{"formula": "Nb2Ni", "sg": "P63/mmc", "xc": "MACE-MPA-0 (machine-learned potential)", "atomic volume [Å3/atom]": 15.8}
{"formula": "BeCdGe2Bi4", "sg": "I-4", "xc": "PBEsol", "remark": "without LO-TO splitting", "highest phonon wavenumber at q = 0 (without LO–TO splitting) [cm⁻¹]": 409}
{"formula": "Mg3Zn3S2Se2Te2", "sg": "P1", "xc": "r²SCAN-L", "remark": "doubtful: it includes the strain energy of another functional's geometry", "formation enthalpy [eV atom⁻¹]": -1.00}
{"formula": "MgGa2S4", "sg": "P-42m", "xc": "PBEsol+D3(BJ)-ATM", "incompressibility [GPa]": 51}